At the transition-state theory on r2SCAN+rVV10 level, the reaction O-H* + HfCp2Me2 → O-Hf(C5H5)2Me* + CH4 (HfCp2Me2 = bis(cyclopentadienyl)dimethylhafnium) at a full inhibitor layer of trimethoxy(propyl)silane (bound by Si(nPr)(OMe)3 + H* → SiC5H13O2* + CH4O; 2.8 per nm²), less one molecule per cell, on amorphous SiO2 with 4.1×10¹⁴ OH/cm² (surface cell area 1.45 nm², p = 10 Pa) (remark: not checked against measurements; one patch of a glass that a learned potential made; the slab has a lower form; with estimated vibrations) shows a base-10 logarithm of the product desorption rate constant in s⁻¹ at 250 °C of 10.4 and a log10 of the reaction probability per surface collision at 250 °C of -8.3.
According to transition-state theory on rev-vdW-DF2//r2SCAN+rVV10, the reaction Si-H* + aniline → Si-NHPh* + H2 on β-Si3N4(0001) surface terminated with 6.0 Si-H and 6.0 NH groups per nm² (surface cell area 1.50 nm², p = 10 Pa) (remark: not checked against measurements) has a base-10 logarithm of the product desorption rate constant in s⁻¹ at 250 °C of 12.9.